compound, space group, system, theory, result
Ni2N, P4/mmm, -, DFT-r2SCAN, volume 9 A^3/atom
Fe2CoAl2B2, Cmmm, (111) surface, DFT-r2SCAN, surface energy σ 2.1 J m-2